Calculations on an As-on-Mg substitution in periclase (magnesium oxide) (neutral charge state with 1 unpaired electron) with DFT-r2SCAN yield a d(As–O) for the 4 closest O atoms of 2.17 Å, an As–O stretching force constant for the 4 nearest O neighbors of 1.6 eV/Å², a distance from As to each of its 5th through 6th closest O neighbors of 2.41 Å and a k_stretch(As–O) for the 5th–6th nearest O of 3.7 eV/Å².
Calculations on As on O's site in monoclinic ZrO2 (space group P21/c) (threefold O site, charge +5, As relaxed off the site, like an interstitial beside a vacancy) with DFT-PBEsol yield a distance r(As–O) to the 4th nearest O (counting atoms neighbouring As or its site before relaxation) of 2.00 Å, an As–O stretching force constant for the 4th nearest O among the neighbors of As and of its initial site of 1.7 eV/Å², a closest As···Zr contact distance among Zr atoms adjacent to As or to its site before relaxation of 2.63 Å, a stretching constant k(As–Zr) for the nearest Zr among atoms neighboring As or its starting site of 10.9 eV/Å², a distance r(As–O) to the 5th nearest O (counting atoms neighbouring As or its site before relaxation) of 2.92 Å and an As–O stretching force constant for the 5th nearest O among the neighbors of As and of its initial site of 0.0 eV/Å².